Calculated properties

Ba2Zr2S5 (P4/mmm) by SevenNet-0 (machine-learned potential) => G_Hill 20.91 GPa, VRH-averaged elastic modulus E 55.99 GPa, elastic stiffness coefficient c11 133.9 GPa, elastic stiffness coefficient c12 76.48 GPa, elastic stiffness coefficient c13 38.42 GPa, elastic stiffness coefficient c33 47.92 GPa